O interstitial in amorphous Ga-Zn-O (Ga:Zn = 2:1), at a site where it rests at charge 0 as a peroxide ion, with O bonded to Ga at 1.89 Å, Ga at 2.00 Å, Zn at 2.45 Å, and O bonded to Zn at 1.97 Å, Ga at 2.07 Å
functional: r2SCAN
remark: a learned potential made the glass; not checked against measurements, and a related check on crystals missed; a single hole may be bound too weakly; one site in one model
transition level below conduction band (0/-1): 1.12 eV
transition level above valence band (0/-1): 0.92 eV

ordered Hf0.5Zr0.5O2 (P21), Ce-on-Zr substitution (CeZr), chemically ordered alloy
functional: HSE06
remark: less sure for a partly filled d or f shell; a charge may not be stable; the carriers may be the host's own; the host's gap may be too narrow; not checked against measurements
transition level below conduction band (-1/-2): 0.11 eV

interstitial O in amorphous InGaZnO4 of low density (5.53 g/cm³), at a site where it rests at charge 0 as a peroxide ion, with O bonded to Ga at 1.94 Å, In at 2.19 Å, and O bonded to Ga at 2.02 Å, In at 2.14 Å
functional: HISS
remark: a learned potential made the glass; not checked against measurements, and a related check on crystals missed; one site in one model
transition level below conduction band (0/-2): 1.61 eV
transition level above valence band (0/-2): 1.69 eV

H_i in amorphous SnO2, model 4 (156 atoms/cell)
functional: HISS
remark: a learned potential made the glass; not checked against measurements
transition level below conduction band (+1/-1, between each charge's most stable site, counting only the hydride at -1): -0.79 eV
transition level below conduction band (+1/-1, between each charge's most stable site): -0.19 eV

interstitial H in amorphous In-Ga-Sn oxide (In:Ga:Sn = 4:1:1), mean over samples
functional: r2SCAN
remark: a learned potential made the glass; not checked against measurements; the RPA puts such levels lower in energy; some of its traps are shallow in r2SCAN, and may ionise in a larger cell
transition level below conduction band (+1/-1, between each charge's most stable site): -1.00 eV

nitrogen incorporated in place of oxygen in an amorphous In-Zn-O network (In-to-Zn ratio of 5 to 1), O site, d(In–O) = 2.05, 2.09, 2.09 Å in the defect-free cell
functional: r2SCAN
remark: a learned potential made the glass; not checked against measurements, and a related check on crystals missed; a single hole may be bound too weakly; one site in one model; may include the glass's own relaxation; includes a lasting rearrangement of the glass
transition level below conduction band (0/-1): 0.50 eV
transition level above valence band (0/-1): 0.24 eV

single H substituting for one O in amorphous In–Nb oxide of composition In:Nb = 5:1, averaged over sites
functional: HISS
remark: a learned potential made the glass; not checked against measurements; single trapped electrons weren't searched, and may be lower in hybrids; some of its traps are shallow in r2SCAN, and may ionise in a larger cell
transition level below conduction band (+1/-1): -0.49 eV
transition level below conduction band (+1/-1, after any downhill hop at each charge): -0.67 eV

nitrogen incorporated in place of oxygen in an amorphous Ga-Zn-O network (Ga-to-Zn ratio of 1 to 2), first shell of the O site before the defect is introduced: Ga at 1.85 Å, Zn at 2.01, 2.01 and 2.10 Å
functional: HSE06 (relaxed in HSE06)
remark: a learned potential made the glass; not checked against measurements, and a related check on crystals missed; the RPA puts such levels lower in energy; one site in one model; may include the glass's own relaxation
transition level below conduction band (+1/-1): 1.59 eV